Calculated properties

[PBE0-D3(BJ)/SMD//B3LYP-D4 with 12 explicit outer waters] acid dissociation [CeCl2(H2O)6]²⁺ ⇌ [CeCl2(OH)(H2O)4]⁺ + H2O + H⁺ in water (remark: the same calculation in ωB97M-V/SMD missed its lab check; the method's mean absolute error on like measurements is 2.2 log units): acid ionization constant (pK_a) at 25 °C = -3.2
[HSE06] polar orthorhombic HfO2 [Pca2_1], Y–Al defect pair (Y_{Hf}–Al_{Hf}), charge -1, spin 1/2, about C1 symmetry, nucleus: Hf with 7 O at 2.06 to 2.30 Å, 3.58 Å from the atom with the most spin (remark: this charge is never the stable one; the electron may be partly the host's own; the isotropic part lacks core polarization): ¹⁷⁷Hf HFC principal value A_ii (lowest in magnitude) = -4.08 MHz, ¹⁷⁷Hf principal hyperfine coupling constant (middle by magnitude) = -4.97 MHz, ¹⁷⁷Hf HFC principal value A_ii (greatest in magnitude) = -5.09 MHz
[PBEsol with a finer k-mesh on r2SCAN+rVV10 geometries] shorted thin-film capacitor of wurtzite-structured Zn0.67Mg0.33O(0001) with Ta-terminated TaC(111) as top and bottom electrodes, 8 cation layers thick, ordered alloy with zigzag minority-cation chains, rock-salt TaC strained to match the film, single domain (remark: the same calculation in r2SCAN+rVV10 missed its lab check; an interface reacted; a band edge is near the Fermi level in r2SCAN+rVV10, so carriers may spill into the film; includes any change in the interface's bonding): ΔΦ_B for electrons (P away from electrode − P toward electrode) = 0.25 eV
[RPBE//r2SCAN+rVV10] clean GaSb(110) surface, neutral Si atom on Ga's site, surface supercell of 1.58 nm² (remark: r2SCAN+rVV10 missed its lab check): ΔE_seg(L6→L1, the top layer), negative for favourable segregation = -0.33 eV, segregation energy from the sixth atomic layer to the second atomic layer, negative if favourable = -0.06 eV, segregation energy from the 6th to the 3rd atomic layer, negative if favorable = -0.12 eV, segregation energy from the sixth to the fourth atomic layer, negative if favourable = 0.09 eV